DD-PBE0 on HSE06 geometries gives a substitutional copper impurity at the titanium site (Cu$_\text{Ti}$) in anatase TiO$_{2}$ (charge -2, spin 1/2, about C2v symmetry, nucleus: Ti with 6 O at 1.86 to 2.01 Å, 3.71 Å from the atom with the most spin, mean of 2 alike) (remark: hardly checked against measurements for such a metal) an isotropic hyperfine parameter a for ⁴⁷Ti of -1.21 MHz and an anisotropic HFCC b(⁴⁷Ti) in A∥ = A$_{iso}$ + 2b of -0.43 MHz.
harmonic transition-state theory on rev-vdW-DF2 gives the CCCHCC* fragmentation step giving CHCC* + C2* on a θ-CuAl$_{2}$(001) slab terminated by Al (remark: this method missed its lab check on barriers; the surface itself rearranges) a log10(k$_{rev}$/s⁻¹) at 300 °C, per site at unit coverages of 6.6.
r2SCAN+rVV10 gives a surface O atom (bonded to Si, and to Hf of the adsorbate; 0.4 Å below the adsorbate-free surface's top heavy atom) beside the adsorbed product of the step O-Hf(NEtMe)3* + O3 → O-Hf(NEtMe)2(NMeCHMe-OOOH)* (earlier: Hf(NEtMe)4 binds at O-H and loses NEtMe as HNEtMe) on α-cristobalite SiO$_{2}$(101) slab with single (Q3) silanols at a coverage of 4.9 nm⁻² (coverage 0.61 per nm²) (remark: the product may have lower forms) a d(O–Si) of 1.60 Å and an interatomic distance of the O-Hf bond (substrate to adsorbate) of 2.01 Å.
r2SCAN+rVV10 predicts that Pca2_1 HfO$_{2}$:Ca with 3.12% Ca on the cation sublattice and 1.56% compensating plus 1.56% uncompensated V_O on the O sublattice (stress-free, one quasi-random Hf31CaO62 cell, uniform polarization reversal with the polar and spacer layers swapping roles) has an average displacement of the anions with respect to the cations of 0.549 Å and a Z* of an anion averaged over its travel of -1.99 e.
GGA-PBEsol predicts that cleavage through a sheet of Y on Co sites in the (0001) plane of Co [P63/mmc] (4.78 Y per nm² or 1 per 4 primitive cells of the plane, neutral cell, cut between atomic planes 1.98 Å apart, with Y in the crystal before cleaving) has a QTAIM atomic charge q(Y) of 1.17 e, a d$_{min}$(Y-Co) of 2.457 Å, a local magnetic moment on Y of 0.32 μ_B and an out-of-plane expansion at the sheet of 0.37 Å.
r²SCAN gives a cobalt interstitial (Co$_\text{i}$) in Hf1 O2 [#29] (in the lowest form on its migration path) (remark: not checked against measurements) a trace of the relaxation volume tensor for q = +3, E$_{F}$ at the VBM of 16.2 Å^3 and a ΔV$_{rel}$ (q = +3, E$_{F}$ = E$_{C}$) of 21.5 Å^3.
GGA-PBEsol predicts that a Cu monomer on a pseudomorphic Ni monolayer supported on Cu(100) (remark: the added element's arrangement is assumed) has a distance to the closest Ni atom at the energetically most favorable site of 2.35 Å, a height above the topmost atom of the clean surface at the most stable adsorption site of 1.46 Å, a net atomic charge from Bader analysis at the most stable site of 0.01 e and an absolute Hirshfeld spin moment of the adatom at its most stable site of 0.04 μ_B.
scalar-relativistic r2SCAN gives the oxygen–chromium neutral-atom pair in isolation (lowest electronic state found) an E$_{HOMO}$ at R = 0.4 Å of -4.11 eV, an E$_{HOMO}$ at R = 0.45 Å of -4.07 eV, an E$_{HOMO}$ at R = 0.5 Å of -3.09 eV, an E$_{HOMO}$ at R = 0.6 Å of -3.12 eV, an E$_{HOMO}$ at R = 0.7 Å of -3.05 eV and an E$_{HOMO}$ at R = 0.8 Å of -3.10 eV.
rev-vdW-DF2 gives the surface step CH$_{3}$C(O)CHCHCHCH* + O* → CH$_{3}$C(O)CHCHCHC* + OH* on the (0001) face of ruthenium (remark: not checked against measurements) an energy of reaction with all species adsorbed separately of 0.38 eV.
r2SCAN+rVV10//rev-vdW-DF2 gives the reaction Pt(MeCp)(CH3)2* → Pt(CH3)2* + (MeCp)* on Si-terminated PtSi(011) (axes b < a < c) (remark: this method puts whole depositions too far uphill; a pose with a barely broken bond is lower) an energy of reaction with all species adsorbed separately of -0.74 eV.
LAK on r2SCAN geometries gives an O atom (neighbours Zn at 1.90 Å (which has 4 O), In at 2.11 Å (4 O), In at 2.17 Å (6 O), In at 2.29 Å (5 O); 2.57 Å from the defect) at an O vacancy holding two H (charge 0; as two H on metals; the missing O was bonded to 2 In and 1 Ga; nearest metals Ga at 1.8 Å, In at 2.1 Å, In at 2.4 Å, Ga at 3.4 Å and Zn at 3.5 Å) in amorphous In-Ga-Zn-O (In:Ga:Zn = 3:1:2) (remark: such values missed their lab check; a learned potential made the glass) a C_Q (e²qQ/h) of ¹⁷O of 1.50 MHz and a quadrupole asymmetry parameter η of 0.56.
B2GP-PLYP-D3(BJ)//ωB97X-D3(BJ) gives the gas-phase dissociative electron attachment e⁻ + SiClI → SiCl + I⁻ (remark: not checked against measurements) a thermochemical threshold at 0 K of 0.01 eV.